Simulation summary

We ran DFT-HSE06 on tetragonal Pd6YSb (space group P4/mmm, tetragonal) and found that its calculated bandgap is 0.00 eV.
When monoclinic TaSrBr7 (space group P21/m, monoclinic) is calculated with DFT (LDA) (remark: doubtful: it includes the strain energy of another functional's geometry), the heat of formation is -1.63 eV/atom.
When Ba2Cu2Cr2TeS5 (space group Pm) is calculated with SCAN+rVV10, the calculated bandgap is 0.62 eV.
We ran DFT-PBEsol on PbHgSe2 (space group R-3m) and found that its average DOS within approximately ±0.2 eV of the Fermi level is 0.212 states/eV per atom, its average Fermi velocity is 4.812 10⁵ m/s and its ΔE relative to P3m1 is 19.04 meV atom⁻¹.